Simulation summary

At the rev-vdW-DF2//r²SCAN+rVV10 level, the reaction Ni(NH3)* + 2 F* → Ni vacancy + NiF2(NH3)(g) at a top Ni atom (originally bonded to 5 F) on (110) NiF2 (A = 1.20 nm² per surface cell) (remark: not checked against measurements) shows a desorption energy of the volatile etch product of 4.75 eV.